DFT results

formula, system, theory, calculated band gap [eV]
(1 0 0)-oriented marcasite-type ruthenium dinitride surface, 4.1 Å film, HSEsol+SOC, 0.00